First-principles data

4H-CSi, (Hᵢ + Cl_C) complex, 4H polytype, charge -1, spin 1/2, on the hexagonal site of C, about C1 symmetry, nucleus: C with 4 Si at 1.88 to 1.91 Å, 4.4 Å from the atom with the most spin; HSE06; isotropic ¹³C hyperfine coupling a 23.1 MHz; axial ¹³C hyperfine coupling b (A∥ = a + 2b) 1.78 MHz; net spin on the atom (in its Voronoi cell) 0.018 electrons; net s spin on the atom (in its PAW sphere) 0.003 electrons; net p spin on the atom (in its PAW sphere) 0.009 electrons